- BaPdO3 (C2/m): r2SCAN cell parameter a 10.01 Å, unit cell dimension b 5.702 Å, lattice parameter c 5.316 Å, theoretical density 6.486 g/cm³, average nearest-neighbor distance ⟨dNN⟩ 2.158 Å, β (conventional cell) 100.2 °